When a He interstitial in Mo$_{3}$Si (space group Pm-3n) (additional low-energy He_i geometry, neighbors Mo ×3 and Si ×1, nearest perfect-crystal Si site 1.66 Å away) is calculated with r2SCAN, the minimum He-Mo distance is 1.89 Å and the minimum He-Si distance is 2.04 Å.